[r²SCAN molecular dynamics] (100)-oriented Si slab with a 2×1 reconstruction and every dimer atom singly terminated by Br, one impact of a neutral 75 eV Ar atom, incident along the normal, aimed at a point 0.1 Å from the highest Si atom, on a line that passes 0.77 Å from Br 2.1 Å above the top and 0.10 Å from Si at the top, slab at 0 K (remark: not checked against measurements; not converged with the k-mesh; a longer run might end differently; one trajectory, not a mean): post-relaxation number of broken bonds between the remaining slab atoms = 3, number of bonds formed in the slab between the remaining atoms after relaxation = 7
[transition-state theory on r²SCAN+rVV10] single Zn adatom on uncoated InP(110) (remark: this method missed its lab check on barriers; the adatom is metastable, as it's lower once it enters or rearranges the surface): per-path rate constant for hopping in the lowest-barrier direction at 25 °C = 4400 s⁻¹, per-path rate constant for hopping in the lowest-barrier direction at 100 °C = 260000 s⁻¹, per-path rate constant for hopping in the lowest-barrier direction at 250 °C = 2.8e+07 s⁻¹, per-path rate constant for hopping in the lowest-barrier direction at 400 °C = 3.7e+08 s⁻¹
[RPBE//r²SCAN+rVV10] initially clean (100) surface of cubic TaN after 10.4 N per nm² were each replaced by 2 O, removal of one surface atom as NO(g), 0.77 nm² cell (remark: not checked against measurements; a rebuilt layer, which a real surface needn't reach; an upper bound; r2SCAN+rVV10's magnetism here may be an artefact; the slab may be too thin; the starting surface has a lower form): ΔE_rem (minimum over sites found, any ligands supplied by the surface) = 7.84 eV
[LAK on r²SCAN geometries] a-InGaO (In:Ga = 3:1), O atom (bonded to 3 In and 1 Ga; 3.27 Å from the defect) at an O vacancy holding one H (charge -1; as H on metal; the missing O was bonded to 4 In; nearest metals In at 1.7 Å, In at 2.3 Å, In at 2.4 Å, In at 2.7 Å and In at 3.2 Å) (remark: such values missed their lab check; a learned potential made the glass; it may ionize in a larger cell; metals trap two of the electrons, and in HSE06 such forms are almost never as stable as charge +1): nuclear quadrupole coupling constant C_Q of ¹⁷O = -3.24 MHz
[PBEsol ΔSCF on HSE06 geometries] amorphous HfO2 on amorphous InGaZnO4, O atom (bonded to 1 Ga at 1.84 Å and 2 In at 2.11 to 2.26 Å; 1.5 Å from the defect's centre; 5.0 Å into the amorphous InGaZnO4 from the interface) at interstitial H (charge +1; 4.0 Å into the amorphous InGaZnO4 from the interface) in a stack (remark: atoms' shifts narrowly missed their lab check; one small model of the interface): O 1s CLS vs. mean BE inside defect-free a-InGaZnO4 = 0.20 eV, O 1s ΔBE (initial-state part, ref. mean BE inside a-InGaZnO4 without the defect) = 0.14 eV, core-hole screening part of the oxygen 1s XPS peak shift from the mean position inside the defect-free amorphous InGaZnO4 layer = 0.06 eV
[r2SCAN] Al3Li in Pm-3m, Li vacancy neighboring an interstitial C atom (remark: probably only metastable against splitting into two defects): relaxation volume in a 216-site supercell = -0.1 Å³, separation between the defect atom and its nearest Al neighbour = 1.98 angstrom, distance from the C defect atom to the center of the vacant site = 1.99 angstrom, net atomic charge of the C defect atom from Bader analysis = -3.11 e
[HSE06 on r²SCAN geometries] a-InGaZnO (In:Ga:Zn = 3:1:1), In atom (with a share of the trapped electrons; neighbours O at 2.09, 2.17, 2.26 and 2.31 Å; nearest metal In at 2.85 Å; 1.78 Å from the defect) at an O vacancy (charge 0; the missing O was bonded to 4 In; nearest metals In at 1.8 Å, In at 1.9 Å, In at 2.3 Å, In at 2.8 Å and Zn at 3.8 Å) (remark: such values missed their lab check, which had only other elements; a learned potential made the glass; the structure isn't a minimum in HSE06; includes a lasting rearrangement of the glass): ¹¹⁵In NMR quadrupolar coupling parameter C_Q = -297 MHz, asymmetry parameter η of the electric field gradient tensor = 0.40
[r2SCAN] a-InGaZnO (In:Ga:Zn = 3:2:1), O atom (of a hydroxyl; neighbours Ga at 1.92 Å (which has 5 O), In at 2.21 Å (6 O); H at 0.968 Å; 0.97 Å from the defect) at interstitial H (charge -1; as a hydroxyl; nearest metals Ga at 2.4 Å, In at 2.8 Å, Zn at 2.9 Å, Zn at 3.0 Å and Ga at 3.6 Å) (remark: such values missed their lab check; a learned potential made the glass; it may ionize in a larger cell; metals trap two of the electrons, and in HSE06 such forms are almost never as stable as charge +1; includes a lasting rearrangement of the glass; the sign means little, as η is near 1): nuclear quadrupole coupling constant C_Q of ¹⁷O = 6.96 MHz, asymmetry parameter η of the electric field gradient tensor = 0.88
[r²SCAN+rVV10//rev-vdW-DF2] the reaction CH2CH* → CH2* + CH* on Si/Ti-terminated Ti5Si3(0001) (remark: the same calculation in rev-vdW-DF2 missed its lab check; run without spin, with rev-vdW-DF2's change with spin added; the program warned about an electronic state): activation energy (E_a) relative to the adsorbed reactant state = 1.10 eV
[LC-ωPBE-D3(BJ)/SMD//B3LYP-D4] formation of Ge(OOH)(GeH3)3 and GeH3(OH) from H2O2 and Ge(GeH3)3(OGeH3) in aqueous solution, undissociated molecules at 1 mol/L in pure water, no explicit solvent (remark: checked against only a few measurements): Δ_rG(25 °C) = 2.5 kJ mol⁻¹
[DD-PBE0] amorphous indium gallium zinc oxide (In:Ga:Zn = 1:2:1 in atomic ratio) with interstitial oxygen, at a site where it rests at charge 0 as a peroxide ion, with O bonded to In at 2.11 Å, Zn at 2.11 Å, and O bonded to Ga at 1.85 Å, In at 2.32 Å (remark: a learned potential made the glass; not checked against measurements, and a related check on crystals missed; a single hole may be bound too weakly; one site in one model): (−1/0) CTL below the CBM = 1.67 eV
[a mean-field microkinetic model on optB88-vdW//rev-vdW-DF2 (worse than guessing on published processes)] thermal ALD of Mo on Mo(110) from MoCp2Cl2, then CH3CH(CH3)OH, doses: 10 Pa for 2 s then 100 Pa for 10 s, with 5 s purges (remark: this model missed its lab check; the precursor already loosens a ligand as it lands; the model has no sink for the precursor's carbon, so any that stays limits growth; no growth of Mo, with solid C favoured; that may be false, as this functional puts deposition too far uphill): net Mo deposition per ALD cycle at 100 °C = 0.00 atoms/nm², net Mo deposition per ALD cycle at 200 °C = 0.00 atoms/nm², net Mo deposition per ALD cycle at 300 °C = 0.00 atoms/nm², net Mo deposition per ALD cycle at 400 °C = 0.00 atoms/nm²
[r2SCAN] a-InGaZnO (In:Ga:Zn = 5:1:3), Zn atom (bonded to 4 O; 2.42 Å from the defect) at interstitial H (charge -1; as a hydroxyl; nearest metals Ga at 2.3 Å, Zn at 2.4 Å, In at 2.7 Å, Zn at 2.8 Å and In at 2.9 Å) (remark: such values missed their lab check; a learned potential made the glass; it may ionize in a larger cell; metals trap two of the electrons, and in HSE06 such forms are almost never as stable as charge +1; includes a lasting rearrangement of the glass): C_Q(⁶⁷Zn) = 24.0 MHz, asymmetry parameter η of the electric field gradient tensor = 0.78
[ωB97M-V/SMD//B3LYP-D4] first intermediate in the aqueous cleavage of the Si-O bond of Si(OH)2-O in the ring Si(OH)2O(SiH2O)4 (a cluster model of SiO2) by HF with HCl, 3 further explicit waters, etchant at 1 mol/L, its parts already together, associative path; at this point: adduct: WBI of the Si–O bond to the leaving group = 0.51, q_IAO(central Si) = 1.91 e, IAO partial charge of the leaving oxygen atom = -0.98 e, new-bond Si–F Wiberg index = 0.50
[B3LYP-D4/C-PCM] second intermediate in the aqueous cleavage of the Ge-Ge bond of Ge(OH)3-GeH3 (a cluster model of germanium) by HF2⁻ with NH4⁺, 3 further explicit waters, etchant at 1 mol/L, its parts already together, associative path; at this point: with the bond broken and a new group on the center: distance between the central Ge and the leaving Ge = 4.192 angstrom, new-bond length d(Ge–F) = 1.761 angstrom, entering group–reaction centre–leaving group bond angle = 85 deg
[ωB97M-V/SMD//B3LYP-D4 with 12 explicit outer waters and a learned potential's vibrations] the aqueous conversion of [Cu(C4H4O4)(H2O)2]⁻ (seesaw, singlet, ligand bound by 2 carboxyl O) to [Cu(C4H4O4)(H2O)]⁻ (linear, singlet, ligand bound by 1 carboxyl O), balanced by liquid water; ligand, in any protonation state: succinate (remark: not checked against measurements; unsure by about 10 kJ/mol): ΔG° at 25 °C = 18.0 kJ mol⁻¹